DFT results

With HSE03, we obtain for TiSn$_2$Pb$_3$O$_9$ (Pm, No. 6) a calculated electronic band gap of 2.85 eV.
With DFT-LDA, we obtain for rhombohedral antimony (initially R-3m) (remark: doubtful) a mean density of states in a window of roughly ±0.4 eV centred on E$_F$ of 0.204 states/eV per atom.